DFT results

When the Fe–P complex (Fe_Ga–P_N) in wurtzite GaN (charge 0, spin 5/2, about C3v symmetry, nucleus: Ga with 4 N at 1.93 to 1.96 Å, 2.94 Å from the atom with the most spin, mean of 3 alike) is calculated with DD-PBE0 on HSE06 geometries (remark: the isotropic part lacks core polarization), the A_iso(⁶⁹Ga) is 7.12 MHz and the dipolar hyperfine coupling T(⁶⁹Ga) (A∥ = A_iso + 2T) is 0.92 MHz.
We ran PBEsol on HSE06 geometries on C on O's site in beta-Ga2O3 (C2/m) (charge -1, spin 1/2, on the O site with 3 Ga at a mean 1.87 Å, about Cs symmetry, nucleus: Ga with 6 O at 1.94 to 2.12 Å, 3.43 Å from the atom with the most spin) (remark: the isotropic part lacks core polarization) and found that its A_iso(⁶⁹Ga) is -5.64 MHz and its dipolar hyperfine coupling T(⁶⁹Ga) (A∥ = A_iso + 2T) is 0.38 MHz.